{"compound": "Ti3Co3GeSi2", "space_group": "P-6", "system": "uniaxial [1-100] strain of -1.2%", "method": "DFT-LDA", "unit-cell edge length a [angstrom]": 5.912, "length of lattice vector c [angstrom]": 3.651, "mass per unit volume [g/cc]": 6.702, "average nearest-neighbor distance [angstrom]": 2.365, "smallest first-neighbour distance of silicon [angstrom]": 2.266, "longest Si bond length in the first coordination shell [angstrom]": 2.565}
{"compound": "R-Nb2O5", "method": "DFT (PBEsol)", "mass per unit volume [g/cc]": 4.561, "average nearest-neighbor distance [angstrom]": 1.842, "unit-cell edge length a [angstrom]": 12.79, "b-axis length [angstrom]": 3.809, "length of lattice vector c [angstrom]": 3.972, "conventional unit cell angle β [deg]": 90.74, "expt.": "Nb2O5 (phase not stated): density 4.55 g/cm³"}
{"compound": "Sc3Ni6Bi2Sb3", "space_group": "Pmmn", "method": "DFT (PBE)", "unit-cell edge length a [angstrom]": 4.117, "b-axis length [angstrom]": 12.38, "length of lattice vector c [angstrom]": 9.983}
{"compound": "TiW", "space_group": "Cmmm", "system": "-1% biaxial strain in the (001) plane", "method": "DFT (PBEsol)", "remark": "without LO-TO splitting", "highest phonon wavenumber at q = 0 (without LO–TO splitting) [cm⁻¹]": 243}
{"compound": "InGaAl2O6", "space_group": "Cm", "system": "-3% strain along the [100] axis, no transverse cell relaxation", "method": "PBE+D3", "computed energy band gap [eV]": 2.36}
{"compound": "Na2TaNbO6", "space_group": "R3", "method": "DFT (PBE)", "computed energy band gap [eV]": 2.69}
{"compound": "PtNi3Al4", "space_group": "Pm", "method": "DFT (PBE)", "incompressibility [GPa]": 154}
{"compound": "Zr2Ti2NbN5", "space_group": "Immm", "system": "+3% equibiaxial strain in (100), other strain components zero", "method": "MACE-MPA-0 (machine-learned potential)", "E(ε) − E(0) [meV/atom]": 33.39, "average of the two in-plane principal stresses (tension taken as positive) [GPa]": 14.99}
{"compound": "VWO5", "space_group": "I4mm", "method": "DFT (PBE)", "D(E) averaged from about 0.2 eV below to about 0.2 eV above EF [states/eV per atom]": 0.321}
{"compound": "HfNb3O8", "space_group": "Immm", "system": "-2.4% biaxial strain in the (001) plane, other dimensions held", "method": "r2SCAN meta-GGA", "average nearest-neighbor distance [angstrom]": 1.983, "smallest first-neighbour distance of niobium [angstrom]": 1.944, "longest Nb bond length in the first coordination shell [angstrom]": 2.128}
{"compound": "NbSiC2", "space_group": "P63mc", "method": "PET-OMAD-S (machine-learned potential)", "min. optical phonon freq. at Γ (imag. as negative) [cm⁻¹]": 76.57}
{"compound": "Sn4S5Se3", "space_group": "Cm", "system": "uniaxial [010] strain of +1.5%", "method": "PBE+D3(BJ)", "longest Sn bond length in the first coordination shell [angstrom]": 2.717, "mean strain normal to the load axis [%]": -0.464}
{"compound": "WMo3N4", "space_group": "C2/m", "method": "PET-OMAD-S (machine-learned potential)", "volume [A^3/atom]": 9.8}
{"compound": "NiPS3", "space_group": "C2/m", "method": "DFT-LDA", "remark": "doubtful: the gap is so narrow that the bands may be inverted", "electron effective mass [m₀]": 1.11}
{"compound": "HfGeSiO6", "space_group": "P2", "method": "HSE06 hybrid DFT", "computed lowest direct band-gap energy E_dir [eV]": 6.363}
{"compound": "InGa2Al3N6", "space_group": "Cm", "method": "PET-OMat-S (machine-learned potential)", "volume [A^3/atom]": 11.8}
{"compound": "beta-SnTe", "method": "DFT (PBEsol)", "aggregate compressional wave velocity VP [km/s]": 3.685, "vt (polycrystal) [km/s]": 2.185, "Debye temperature from elastic wave velocities [K]": 229.6, "expt.": "longitudinal speed of sound 3250 m/s, or 3.25 km/s (ultrasonic pulse echo), transverse speed of sound 1838 m/s, or 1.838 km/s, Debye temperature 132 K (cubic)"}
{"compound": "P2Se3", "space_group": "P21/c", "system": "uniaxial [100] strain of +1.2%", "method": "PBE+D3(BJ)", "longest P bond length in the first coordination shell [angstrom]": 2.350, "mean strain normal to the load axis [%]": -0.138}
{"compound": "GaBS2", "space_group": "P-6m2", "system": "+2.4% equibiaxial strain in (0001), other strain components zero", "method": "DFT-LDA", "computed lowest direct band-gap energy E_dir [eV]": 1.996}
{"compound": "Ba3Zr2SnO9", "space_group": "P-3m1", "method": "DFT (PBE)", "mass per unit volume [g/cc]": 6.362, "average nearest-neighbor distance [angstrom]": 2.276, "unit-cell edge length a [angstrom]": 5.953, "length of lattice vector c [angstrom]": 7.291, "mean distance d_avg of the 6 nearest atoms from the Sn site [angstrom]": 2.097}
{"compound": "Pt2TaSi", "space_group": "Pmc21", "method": "DFT (PBE)", "computed energy band gap [eV]": 0.00}
{"compound": "Sc4Te3", "space_group": "R-3m", "method": "PBE+D3(BJ)", "D(E) averaged from about 0.2 eV below to about 0.2 eV above EF [states/eV per atom]": 0.766}
{"compound": "Pr2Mn2In", "space_group": "Cmce", "method": "DFT (PBE)", "ΔHf [eV atom⁻¹]": 0.08}
{"compound": "LiSrTiH6", "space_group": "F-43m", "method": "PET-OMat-S (machine-learned potential)", "remark": "without LO-TO splitting", "highest phonon wavenumber at q = 0 (without LO–TO splitting) [cm⁻¹]": 1531}
{"compound": "layered Li2MnO3", "system": "-1.5% (001) biaxial strain", "method": "MACE-MPA-0 (machine-learned potential)", "E(ε) − E(0) [meV/atom]": 4.259, "average of the two in-plane principal stresses (tension taken as positive) [GPa]": -5.390}
{"compound": "WPt2S6", "system": "sheet", "method": "DFT (PBEsol)", "ΔHf [eV atom⁻¹]": -0.08}
{"compound": "InB2N3", "space_group": "Cmc21", "system": "+0.75% (100) biaxial strain", "method": "r2SCAN meta-GGA", "E(ε) − E(0) [meV/atom]": 2.187, "average of the two in-plane principal stresses (tension taken as positive) [GPa]": 5.446}
{"compound": "SiGe", "space_group": "R-3m", "method": "DFT (PBE)", "unit-cell edge length a [angstrom]": 3.960, "length of lattice vector c [angstrom]": 19.38, "mass per unit volume [g/cc]": 3.813, "average nearest-neighbor distance [angstrom]": 2.392}
{"compound": "HfZr3O8", "space_group": "P-42m", "system": "-1% biaxial strain in the (001) plane", "method": "HSE06@PBE", "computed lowest direct band-gap energy E_dir [eV]": 6.349}
{"compound": "SrAg2Ga", "space_group": "R-3m", "method": "DFT (PBEsol)", "volume [A^3/atom]": 23.7}
{"compound": "LuFeTe3", "space_group": "Pm-3m", "system": "with the lattice vectors of LaFeTe3", "method": "AM05", "remark": "doubtful", "magnetic moment [μB per atom]": 0.61}
{"compound": "InGa2Al2As5", "space_group": "I-4m2", "system": "+2% (001) biaxial strain", "method": "PBE+D3(BJ)", "volume [A^3/atom]": 24.4}